First-principles data

Crystal & Space group & Theory & Remark & Result \\
\hline
monoclinic K2Na2Eu4Ta2O13 & C2/c & r2SCAN & - & rigidity modulus 45.5 GPa; modulus of elasticity in tension 117 GPa; Poisson coefficient 0.28; mass density 6.32 g/cm^3; modulus of hydrostatic compression 87.6 GPa; elastic anisotropy index Aᵁ 0.44 \\
orthorhombic V2Cr3Si3 & Ibam & r2SCAN & - & elastic modulus c44 85.9 GPa; elastic modulus c55 117 GPa; elastic modulus c66 126 GPa \\
tetragonal RbBa2AcF8 & I-4m2 & r2SCAN & - & electron DOS mass m_de 0.54 m_0; N_C (300 K) 9.9e+18 cm⁻³; spacing of the two lowest CBs 0.67 eV; hole mass 15 m_0; hole density-of-states effective mass 19 m_0; 300 K effective density of valence-band states N_V 2.1e+21 cm⁻³ \\
tetragonal Ni9Ge4B2 & I-42m & r2SCAN & - & shortest Ni–B bond length 2.14 Å; shortest Ni–Ge bond length 2.28 Å \\
cubic ScIrPdIn & F-43m & r2SCAN & - & number of 5s electrons per indium atom in filled states 1.1; mean energy of the filled indium 5s states measured from the Fermi level -6.68 eV; number of 5p electrons per indium atom in filled states 2.3; mean energy of the filled indium 5p states measured from the Fermi level -3.61 eV \\
ScRhBi & F-43m & r2SCAN & - & imaginary part of the dielectric constant due to interband transitions at 0.5 eV 26; imaginary part of the dielectric constant due to interband transitions at 0.75 eV 6.4; imaginary part of the dielectric constant due to interband transitions at 1 eV 2.5; imaginary part of the dielectric constant due to interband transitions at 1.25 eV 1.2; imaginary part of the dielectric constant due to interband transitions at 1.5 eV 0.97; imaginary part of the dielectric constant due to interband transitions at 2 eV 8.6 \\
tetragonal LaPdGeSi2 & I4mm & r2SCAN & - & bulk modulus 105 GPa \\
trigonal Tl3Cd2VF9 & P-3m1 & r²SCAN+U & - & formation enthalpy -2.38 eV atom⁻¹ \\
monoclinic Ca2Cu2Al & C2/c & r2SCAN & - & abs. cross section per particle volume (small sphere in water, 400–700 nm) 35 μm²/μm³; abs. cross section per particle volume (small sphere in water, 700–1350 nm) 4.1 μm²/μm³ \\
monoclinic BaSr2In2Sb4 & C2/m & r²SCAN+rVV10 & metallic, and in good metals electrons carry most of the heat & bulk-to-shear modulus ratio 1.98; P-wave velocity V_P 3.28 km s⁻¹; shear wave velocity 1.80 km s⁻¹; Debye-averaged speed of sound 2.01 km s⁻¹; Debye temperature 184 K; minimum lattice thermal conductivity κ_min 0.36 W m⁻¹ K⁻¹ \\
monoclinic Mg2PtGe & P21/m & r2SCAN & - & formation enthalpy -0.56 eV atom⁻¹ \\
rhombohedral Mg6PtIn & R-3m & r2SCAN & - & V_zz at the In nucleus -2.19 ×10²¹ V/m²; quadrupole asymmetry parameter for indium 0.00; absolute value of the nuclear quadrupole coupling constant of indium 41.0 MHz; highest In NQR frequency 6.83 MHz \\
rhombohedral Ir3Te2Se6 & R-3 & r2SCAN & - & g(E_F) 0.38 per eV per atom \\
Y4ZnSb & F-43m & r2SCAN & - & formation enthalpy -0.55 eV atom⁻¹ \\
triclinic NaAu(IO3)4 & P1 & r2SCAN & - & elastic modulus c11 29.2 GPa; elastic modulus c12 8.9 GPa; elastic modulus c13 14.5 GPa; elastic modulus c22 52.2 GPa; elastic modulus c23 11.5 GPa; elastic modulus c33 71.0 GPa \\
trigonal BaMgAu2Si2 & P-3m1 & r2SCAN & metallic, and in good metals electrons carry most of the heat & electronic thermal conductivity at 300 K from the Wiedemann–Franz law (PBEsol) 18 W m⁻¹ K⁻¹; bulk-to-shear modulus ratio 2.00; P-wave velocity V_P 4.08 km s⁻¹; shear wave velocity 2.23 km s⁻¹; Debye-averaged speed of sound 2.49 km s⁻¹; Debye temperature 266 K; minimum lattice thermal conductivity κ_min 0.61 W m⁻¹ K⁻¹ \\
monoclinic Fr2Rb3IO6 & C2/m & r²SCAN shifted to the HSE06 gap & - & refractive index at 589 nm nearly normal to the bc plane 1.79; refractive index along the b axis at 589 nm 1.81; refractive index n for 589 nm light polarised at 4° to the c axis 1.82 \\
tetragonal Mn2Si & I4/mmm & r2SCAN & metallic, and in good metals electrons carry most of the heat & bulk-to-shear modulus ratio 1.32; P-wave velocity V_P 6.12 km s⁻¹; shear wave velocity 3.76 km s⁻¹; Debye-averaged speed of sound 4.15 km s⁻¹; Debye temperature 540 K; minimum lattice thermal conductivity κ_min 1.4 W m⁻¹ K⁻¹ \\
orthorhombic Lu2Ni3B6 & Cmmm & r2SCAN & - & plasma energy ħω_p 3.42 eV; r.m.s. Fermi speed 3.60 ×10⁵ m/s; ρ_0λ product 17.1 ×10⁻¹⁶ Ω m²; ω_p,min 2.78 eV; largest intraband plasma frequency 3.71 eV; resistivity–mean free path product along the best axis 14.2 ×10⁻¹⁶ Ω m² \\
tetragonal Zr3PdIn4 & P4/mmm & r2SCAN & - & worst-axis resistivity scaling figure of merit ρ_0 × λ 23.1 ×10⁻¹⁶ Ω m² \\
tetragonal Ni7ZnSb2As2 & I4/mmm & r2SCAN & - & V_zz at the Zn nucleus -0.19 ×10²¹ V/m²; quadrupole asymmetry parameter for zinc 0.00; absolute value of the nuclear quadrupole coupling constant of zinc 0.562 MHz; highest Zn NQR frequency 0.169 MHz; V_zz at the Sb nucleus 3.99 ×10²¹ V/m²; quadrupole asymmetry parameter for antimony 0.00 \\
orthorhombic ordered Hf1.5Zr0.5Ni & Cmcm & r2SCAN & - & hyperbolic window width 0.00 eV; average interband contribution to Im(ε) in the 800–2500 nm range 67 \\
orthorhombic Mn2Fe3Ga3 & Pmmm & r2SCAN & - & elastic modulus c44 102 GPa; elastic modulus c55 73.3 GPa; elastic modulus c66 111 GPa \\
Sc2Ag & Pnma & r2SCAN & - & perceptual lightness L* 73; CIE 1976 a* coordinate 2; b* coordinate in CIELAB colour space -1; CIE 1976 a,b chroma 2 \\